formula & space group & system & functional & remark & result \\
\hline
AuSb & Pnma & Bi substituting for Sb, 1 in 16 & BEEF-vdW & doubtful: it includes the strain energy of another functional's geometry & ΔE_sub 0.01 eV \\
In2MgS2Te2 & C2, No. 5 & - & DFT-PBEsol & doubtful & static dielectric constant κ 10.9 \\
EuRbS2 & R-3m, No. 166 & - & TM & - & net spin moment 1.50 μ_B/atom \\
Pb2CGe & R3m & - & DFT-r2SCAN & - & ΔHf 0.96 eV per atom \\
ZrAl2PbO6 & P-3m1, No. 164 & - & DFT-r2SCAN & - & electron effective mass m* 1.55 m0 \\
Ga3AlP3Sb & R3m & (11-20) surface, 6.0 Å film & PBEsol+D3(BJ) & - & conduction band minimum below the vacuum level 4.85 eV \\
Ga6P4AsSb & P3m1 & neutral P vacancy (site 4 of 4), 36-atom cell & WC & - & calculated highest occupied to lowest unoccupied eigenvalue gap 0.000 eV \\
Na2SrO2 & P-3m1 & Y substituting for Sr, 1 in 6 & r²SCAN-L & doubtful: it includes the strain energy of another functional's geometry & ΔE_sub 0.03 eV \\
AuAg2In & I-4m2 & (100) surface, 8.3 Å film & rVV10 & doubtful & density of states within about 0.2 eV of the Fermi energy 0.326 states/eV per atom \\
HgAgRbSe2 & C2/m, No. 12 & Cd(Ag) center, 1/6 substitution & rMS-RPBEl & doubtful: it includes the strain energy of another functional's geometry & ΔE_sub -0.20 eV \\
FeTaGe(11-20) surface & P6_3mc, No. 186 & d_slab = 8.1 Å & DFT-r2SCAN & - & surface formation energy 1.90 J/m2 \\
Sn4Cu & Ccce, No. 68 & - & BEEF-vdW & doubtful: it includes the strain energy of another functional's geometry & ΔHf 0.06 eV per atom \\
Sr2CoNbO6 & Fm-3m & La substituting for Sr, 1 in 8 & WC & doubtful: the cells may be in different spin or electronic states, so their differences needn't come from the stated change & total magnetic moment per cell 13 Bohr magnetons \\
GaAl3As4 & R3m & neutral As vacancy (site 6 of 8), 48-atom cell, from the pure elements & DFT-PBEsol & - & energy of formation 3.84 eV \\
Zr2Si & I4/mcm, No. 140 & Sr(Zr) center, 1/16 substitution & DFT-HSE06 & - & density of states within about 0.4 eV of the Fermi energy 0.529 states/eV per atom \\
stannite SnZnAg2S4 & - & Ge(Sn) center, 1/4 substitution & r²SCAN+rVV10 & - & calculated widest band gap in the vicinity of the Fermi level 0.742 eV; calculated highest occupied to lowest unoccupied eigenvalue gap 0.742 eV \\
Mo4Sc4B5C & P1, No. 1 & - & DFT (LDA) & doubtful: it includes the strain energy of another functional's geometry & ΔHf -0.27 eV per atom \\
PdF5 & C2/c & neutral H interstitial, 36-atom cell & r²SCAN+D3(BJ) & - & maximum host-atom displacement 0.383 angstrom \\
MoMnFeGa & F-43m & (110) surface, 4.1 Å film & DFT-PBEsol & - & density of states within about 0.2 eV of the Fermi energy 1.190 states/eV per atom; near-EF spin polarization -8.52 %; max. atomic spin moment ms 2.440 Bohr magnetons \\
BaCuSi & P213 & neutral Si vacancy, 24-atom cell, from the pure elements & DFT-HSE06 & doubtful: it includes the strain energy of another functional's geometry & energy of formation 0.95 eV \\
CoAuF6 & - & nanosheet & HSEsol & - & valence band maximum below the vacuum level 10.24 eV \\
MoCo2 & Cmcm & (001) surface, 6.1 Å film & PBEsol+DMFT & - & max. long-lived d moment (PM state) 0.493 Bohr magnetons; largest equal-time local magnetic moment of any d shell 1.824 Bohr magnetons; quasi-particle mass in units of the bare band mass 1.730 \\
Au3Ni & I4/mmm, No. 139 & - & DFT-r2SCAN & - & lattice parameter along the a axis 4.005 angstrom; lattice parameter c 15.75 angstrom \\
Cs2Cu3HfF12 & R-3m & neutral F interstitial, 36-atom cell & DFT-r2SCAN & not the ground state & maximum host-atom displacement 0.864 angstrom \\